DFT results

| compound | system | theory | d_min(In–As), q = 0 [Å] | indium displacement from the lattice site in the 0 charge state [Å] |
|---|---|---|---|---|
| zinc-blende GaAs | In incorporated on the Ga sublattice (In_Ga) | DFT-HSE06 | 2.57 | 0.03 |